Simulation summary

CaVO2 [R-3m] by r2SCANh -> volume per atom 11.5 Å³ per atom
Fe3Ga2 [R-3m], (0001) surface, slab: large by RPBE -> E_ads(O) from RPBE -0.106 eV